Computed values

r2SCAN gives a neutral aluminum-on-ruthenium antisite defect (AlRu) (next to 8 Al, 1 Co and 5 Ru) in Al5Cu2CoRu2 (P4mm) (40-atom cell) a DOS near EF (about ±0.4 eV) of 0.237 states/eV per atom, a spin polarization near the Fermi level of 10.12 %, a total magnetization of the cell of 1.978 Bohr magnetons and a largest atomic spin magnetic moment of 0.860 Bohr magnetons.

optB88-vdW gives Mo3Nb2Ti (P4/mmm) a DOS near EF (about ±0.4 eV) of 1.044 states/eV per atom.

HSE06+D3(BJ) predicts that SnHfS2Te2 (P-3m1) (remark: doubtful) has a DOS near EF (about ±0.4 eV) of 0.140 states/eV per atom.

LDA gives Zr substituting for Hf (next to 10 Hf and 2 Si) in Hf8Si (I4/mmm) (1 in 24) a DOS near EF (about ±0.4 eV) of 1.022 states/eV per atom.

r²SCAN+rVV10+SOC gives a neutral missing nitrogen atom (VN) in AuSr6N (C2/m) (32-atom cell) a DOS near EF (about ±0.4 eV) of 0.770 states/eV per atom.

HSE06 predicts that CuZn3MnZr (R3m) has a DOS near EF (about ±0.4 eV) of 0.436 states/eV per atom, a spin polarization near the Fermi level of -73.99 % and a largest atomic spin magnetic moment of 3.988 Bohr magnetons.

PBEsol gives HfTi2BaO6 (Pmn2_1) a DOS near EF (about ±0.4 eV) of 0.426 states/eV per atom, a spin polarization near the Fermi level of 74.56 % and a largest atomic spin magnetic moment of 0.660 Bohr magnetons.

r2SCAN gives Zn substituting for Fe (site 2 of 2) in Fe4Pt5Ni (P4/mmm) (25% Zn) a DOS near EF (about ±0.4 eV) of 0.678 states/eV per atom, a spin polarization near the Fermi level of -57.49 %, a total magnetization of the cell of 12.07 Bohr magnetons and a largest atomic spin magnetic moment of 3.285 Bohr magnetons.

r2SCAN predicts that Mo3K2As3 (P-6m2) has a DOS near EF (about ±0.4 eV) of 0.498 states/eV per atom.

BEEF-vdW predicts that Al5Cu2Co2Pt (C2/m) has a DOS near EF (about ±0.4 eV) of 0.452 states/eV per atom.

r2SCAN gives a neutral W-on-Ta antisite in Ta3W (R-3m) (32-atom cell) a DOS near EF (about ±0.4 eV) of 1.012 states/eV per atom.

WC predicts that Nb2BGe (P6_3/mmc) has a DOS near EF (about ±0.4 eV) of 0.462 states/eV per atom.